DFT results

formula	symmetry	case	theory	remark	calculated smallest direct gap [eV]	experiment
MgSc2O4	I4/mmm	-	DFT-PBE	-	3.215	-
MoSTe	R3m	(0001) in-plane biaxial strain of +3.6%, no out-of-plane cell relaxation	HSE06@PBE	-	1.718	-
HgZnS2	P6_3mc	uniaxially strained by +1.6% along [11-20]	HSE06@PBE	-	1.337	-
BaAl2ZrO6	P4/mmm	at 5 GPa	HSE06@PBE	-	4.098	-
lutetium niobate	P-4m2	at 12 GPa	mBJ	-	3.220	-
Mg2SiO4	Fd-3m	-	HSE06+D3(BJ)	-	6.825	Mg2SiO4 (forsterite, Pnma): band gap = 8.8 eV (298 K, approximate value)
4H-silicon carbide	-	P63mc starting geometry (form 1)	DFT (LDA)	-	3.304	SiC (3C, F-43m): smallest direct gap = 5.8 eV (X5v-X1c critical point transition, assigned with band calculation, reflectivity)
MgZn7S8	P3m1	+1% equibiaxial strain in (0001)	HSE06@PBE	-	3.256	-
4H-germanium	-	(0001) in-plane biaxial strain of +2.25%, no out-of-plane cell relaxation	PBE0	doubtful: the step to a band edge, which was taken from another method's bands, may not hold here	0.629	-
Ba2CaTi3O9	Amm2	-1.5% biaxial strain in the (001) plane	DFT-PBE	-	2.722	-
KLiHI	P4mm	+1.5% equibiaxial strain in (100)	DFT-PBE	-	3.794	-
Na5H7Se4O18	P-1	-	HSE06@PBE	-	5.649	-
tin monoselenide	-	atomically thin sheet	HSE06@PBE	-	1.179	-
scheelite hafnium germanate	-	under uniaxial strain of +2.25% in the [110] direction, other dimensions fixed	DFT-PBE	-	3.829	-
wurtzite ZnO	P63mc	+3% biaxial strain in the (11-20) plane	WC	-	0.446	unstrained ZnO (wurtzite, P63mc): band gap = 3.2 eV
TeO2	-	sheet	HSE06@PBE	-	3.716	-
SnMgO2	P4mm	-	DFT (LDA)	-	1.989	-
Al2O3	P3121	-	HSE06@PBE	-	5.394	Al2O3 (α, R-3c): band gap = 8.8 eV (300 K)
GeSiC2	P-6m2	-	PBEsol+D3(BJ)	-	1.411	-
LiHV2O6	R3	-	DFT-PBEsol	-	2.421	-
InGa3TeSe3	P3m1	-2.4% equibiaxial strain in (0001)	PBE0@PBE	-	2.180	-
lithium hydride	Fm-3m	uniaxially strained by -1% along [111]	PBE+D3(BJ)	-	2.893	-
WMoSi4	P2	+1.5% biaxial strain in the (001) plane	DFT-HSE06	-	0.938	-
gallium(II) telluride	-	atomically thin sheet, in-plane ε_xx = ε_yy = +1.5%	HSE06@PBE	-	2.346	-